Calculated properties

Ba2PdGe in Amm2 by DFT (r2SCAN) → colour CIELAB (L*) 71, colour CIELAB (a*) -1, colour CIELAB (b*) 0.00, colour CIELAB (C*) 1
Si5O(PO4)6 in R-3 by DFT (r2SCAN) → shear modulus 71.3 GPa, Young's modulus 169 GPa, Poisson ratio 0.18, density 2.79 g/cm³, hydrostatic bulk modulus 85.5 GPa, universal anisotropy index 0.24
HfZr2Pd9 in P4/mmm by DFT (r2SCAN) → mean interband ε2 from 800 to 2500 nm 12
C9H9BrO3 in P21 by r2SCAN+rVV10 shifted to the HSE06 gap → refractive index at 589 nm (along b) 1.72, refractive index at 589 nm (at 37° from c) 1.75, refractive index at 589 nm (at 48° from a) 1.81
C5H5BrN2 in P21/c by r2SCAN+rVV10 shifted to the HSE06 gap → onset of direct absorption at 1 per μm 4.16 eV, calculated onset above band gap 0.03 eV, onset of direct absorption at 10 per μm 4.20 eV, direct absorption at 589 nm 0.00 per μm, efficiency of an ideal solar cell 0.5 μm thick by direct absorption 0.0 %
Ca6InGa in I4/mmm by DFT (r2SCAN) → reflectance (450 nm) 46 %, reflectance (550 nm) 67 %, reflectance (633 nm) 74 %, reflectance (650 nm) 75 %
Mg4Ag5Sn in P4/mmm by DFT (r2SCAN) → bulk modulus 72 GPa
Gd6FeCl10 in P-1 by r2SCAN+rVV10 → energy above hull 3 meV/atom, cohesive energy 4.72 eV/atom, density 4.83 g/cm³